harmonic transition-state theory on r²SCAN+rVV10//rev-vdW-DF2 run on dissociation of adsorbed AlClI3 into adsorbed AlI3 and Cl on the Al/Ir-terminated IrAl(110) surface (remark: the same calculation in rev-vdW-DF2 missed its lab check on barriers; a bond is so stretched that an adsorbate may be little more than its pieces; the path may rise further; the barrier may be far too high, as the path may not begin at the reactant's lowest pose; only an estimate, as no saddle converged) finished: log10 of the forward rate coefficient in s⁻¹ at 200 °C = -4.4, log10 of the forward rate coefficient in s⁻¹ at 300 °C = -1.5, log10 of the forward rate coefficient in s⁻¹ at 400 °C = 0.5
rev-vdW-DF2 on r²SCAN+rVV10 geometries run on one Mn atom on free-standing monolayer 1H-MoTe2 with one Mo vacancy (remark: the same calculation in r2SCAN+rVV10 missed its lab check) finished: E_ads at the most favorable site, referenced to the isolated atom, positive for binding = 6.71 eV, E_TS (through-sheet penetration, free atom = 0) = -1.38 eV, energy relative to an adatom on the pristine sheet at its deepest site = -6.14 eV, transition-state energy for passing through the sheet, relative to an adatom on the pristine sheet = -0.81 eV
r²SCAN+rVV10 run on polar orthorhombic (Pca21) Hf0.5Zr0.5O2 with Ge on 6.25% of the cation sites and uncompensated vacancies on 1.56% of the O sites, stress-free, one quasi-random Hf15Zr15Ge2O63 cell, uniform polarization reversal with the polar and spacer layers swapping roles (remark: another path to the same state is lower) finished: cell volume per cation at the saddle point = 35.75 Å3, calculated electronic band gap (at the transition state) = 3.0 eV
rev-vdW-DF2//r²SCAN+rVV10 run on model native oxide of W: a-WO3, 4.1 OH nm⁻², reaction O-H* + Ru(EtCp)2 → O-Ru(EtCp)* + EtCpH (Ru(EtCp)2 = bis(ethylcyclopentadienyl)ruthenium), supercell area of 1.46 nm² (remark: not checked against measurements; one patch of a glass that a learned potential made) finished: adsorbed-product state energy with respect to the isolated reactants = -0.30 eV, reaction energy from the separated reactants to the separated products = 0.91 eV, desorption energy of the gaseous by-product = 1.21 eV
DFT-r2SCAN run on wurtzite AlN doped with 16.7% Gd on the cation sites, (0001) epitaxial film, biaxial strain of -3%, alloy modelled by one Al40Gd8N48 SQS, spatially uniform P reversal passing through hexagonal BN-like layers (remark: not checked against measurements) finished: barrier height for polarization switching = 564.4 meV per formula unit, end-point energy difference of the switching path (final minus initial) at fixed dopant arrangement = 9.4 meV per formula unit
DFT-r2SCAN run on an O vacancy holding one H in amorphous Ga-Zn oxide (Ga:Zn = 1:1), charge 0, with H bonded to Zn at 1.58 Å, Zn at 1.71 Å, and 2.51 Å from the nearest O (remark: a learned potential made the glass) finished: Bader atomic charge of H = -0.40 e
DFT-r2SCAN run on wurtzite GaN with Mg on 8.33% of the cation sites and Si on 8.33% of the cation sites, (0001) film at 0% biaxial strain, one quasi-random Ga40Mg4Si4N48 cell (remark: the same calculation in r2SCAN+rVV10 missed its lab check) finished: high-frequency dielectric constant perpendicular to the c axis = 5.20, ε_∞,∥ = 5.36
rev-vdW-DF2//r²SCAN+rVV10 run on bare molybdenum(110), reaction MoOF4 → MoOF3* + F*, supercell area of 1.12 nm² (remark: not checked against measurements) finished: reaction energy from the separated reactants to the adsorbed products, with the surface annealed = -4.22 eV
DFT-PBEsol run on titanium disilicide in Fddd, hydrogen atoms inserted at random interstitial positions, concentration of 6.2 per 100 host sites finished: density = 4.14 g/cm3, volume dilatation referred to a perfect lattice of as many sites (uncertain by no less than 0.5 percentage points) = 1.2 %
ωB97M-V//ωB97X-D3(BJ) run on gaseous AsCl2(OtBu), name: (tert-butoxy)dichloroarsine (remark: not checked against measurements; the ion is at best metastable) finished: AIE = 9.54 eV
rev-vdW-DF2 run on V_W with a neighbouring H adatom in free-standing 1L 2H-WS2 (remark: such values missed their lab check) finished: (-/2-) double acceptor level above the valence band = 2.07 eV, (-/2-) double acceptor level below the conduction band = -0.20 eV, (-1/-2) charge transition level relative to the vacuum level = -3.86 eV
rev-vdW-DF2 + harmonic transition-state theory run on near-surface diffusion of atomic C into the Nb(110) slab, 1.6 C nm⁻², initial state: lowest-energy site ≤ 2.15 Å deep, final state: lowest-energy site 2.15–4.3 Å deep finished: lg(k/s⁻¹) at 200 °C = -5.0, lg(k/s⁻¹) at 300 °C = -1.8, lg(k/s⁻¹) at 400 °C = 0.4
DFT-r2SCAN run on amorphous Ga-Zn oxide (Ga:Zn = 5:1), Ga atom (neighbours O at 1.82, 1.86, 1.90 and 1.99 Å; nearest metal Ga at 2.93 Å; 1.94 Å from the defect) at an O vacancy (charge +1; the missing O was bonded to 3 Ga; nearest metals Ga at 1.8 Å, Ga at 1.9 Å, Ga at 2.9 Å, Zn at 3.7 Å and Ga at 3.7 Å) (remark: a learned potential made the glass; this form is never the stable one in HSE06) finished: s contribution to the local spin moment in the PAW sphere = 0.011 electrons, p-projected spin density integrated over the atomic PAW sphere = 0.013 electrons, d spin density integrated over the atom's PAW sphere = 0.008 electrons
RPBE//rev-vdW-DF2 run on O2 adsorbed on Rh(111) precovered with 1.3 acac per nm², 1.57 nm² cell, acac: acetylacetonate (remark: the same calculation in rev-vdW-DF2 missed its lab check on clean surfaces) finished: adsorption energy (negative values indicate binding) = -0.94 eV
DFT-r2SCAN run on random wurtzite Al0.917Sc0.083N alloy finished: mean Bader partial charge of Al = 2.50 e, mean Bader partial charge of Sc = 1.89 e, mean Bader partial charge of N = -2.45 e
PBEsol on r²SCAN geometries run on metallic lead in Fm-3m, shear displacement of 1/6[11-2] across the (111) slip plane (remark: not checked against measurements) finished: γ_us (normal relaxation only) = 48.6 mJ/m², GSFE at full slip (normal relaxation only) = 36.3 mJ/m²